First-principles data

1. CuPd$_4$Sn (C2/m, monoclinic): BEEF-vdW DOS near E$_F$ (about ±0.2 eV) 0.406 states/eV per atom
2. NiRuSi$_3$W(11$\bar{2}$0) (R3m, rhombohedral), 5.8 Å thin film: BEEF-vdW DOS near E$_F$ (about ±0.2 eV) 0.720 states/eV per atom
3. NiSbO2 (C2221): DFT (r2SCAN) DOS near E$_F$ (about ±0.2 eV) 0.134 states/eV per atom, degree of spin polarisation around E$_F$ -60.05 %, maximum local spin moment 1.017 μ_B
4. GeIrY$_2$(0 1 0) (P2$_1$/m, monoclinic), 8.2 Å thin film: optB88-vdW DOS near E$_F$ (about ±0.2 eV) 0.815 states/eV per atom
5. AgLa$_3$Mg$_2$(1 0 1) (P4/mmm, tetragonal), 11.0 Å thin film: hybrid DFT (HSE06) DOS near E$_F$ (about ±0.2 eV) 0.790 states/eV per atom
6. Ga3Al2N2As3 (R3m): HSE03 DOS near E$_F$ (about ±0.2 eV) 0.066 states/eV per atom
7. Ge$_2$NbTa$_2$ (P4/mbm, tetragonal): DFT-PBEsol DOS near E$_F$ (about ±0.2 eV) 0.561 states/eV per atom, Voigt–Reuss–Hill shear modulus 95.23 GPa, isotropic Young's modulus in the Voigt–Reuss–Hill (VRH) scheme 246.8 GPa, stiffness matrix element C11 298.4 GPa, stiffness matrix element C12 156.2 GPa, stiffness matrix element C13 157.0 GPa
8. V2CuGa (P21/m), (010) surface, 6.2 Å film: DFT-PBEsol DOS near E$_F$ (about ±0.2 eV) 0.853 states/eV per atom
9. Hf2ZrIn3, (010) film, about 13 Å thick ({110} on the underlying tetragonal axes), with Cd for the outermost In: hybrid DFT (HSE06) DOS near E$_F$ (about ±0.2 eV) 0.680 states/eV per atom
10. Ag$_2$BiIn$_3$(1 1 0) (Fmm2, orthorhombic), 9.9 Å thin film: r²SCAN+SOC DOS near E$_F$ (about ±0.2 eV) 0.370 states/eV per atom
11. RuSc$_2$Sn, slab model of the (110) surface, roughly 9 angstroms thick, using the ordered phase's crystallographic axes, outermost ruthenium atoms replaced by rhodium: r²SCAN-L DOS near E$_F$ (about ±0.2 eV) 0.741 states/eV per atom
12. Mn$_2$VZn(1 1 0) (P4/mmm, tetragonal), 8.2 Å thin film: DFT-PBEsol (remark: doubtful) DOS near E$_F$ (about ±0.2 eV) 0.820 states/eV per atom, degree of spin polarisation around E$_F$ -32.51 %, maximum local spin moment 2.664 μ_B
13. TiNi2 (P63/mmc), (10-10) surface, 4.1 Å film: DFT (r2SCAN) DOS near E$_F$ (about ±0.2 eV) 1.351 states/eV per atom
14. HfCuSiAs (P4/nmm): AM05 DOS near E$_F$ (about ±0.2 eV) 0.176 states/eV per atom
15. Mo$_2$TaW, slab model of the (010) surface, roughly 9 angstroms thick, using the ordered phase's crystallographic axes, outermost molybdenum atoms replaced by niobium: HISS+SOC DOS near E$_F$ (about ±0.2 eV) 0.552 states/eV per atom
16. Ca$_3$SrZn(0 1 0) (Cm, monoclinic), 4.1 Å thin film: HSE12s (remark: doubtful) DOS near E$_F$ (about ±0.2 eV) 0.869 states/eV per atom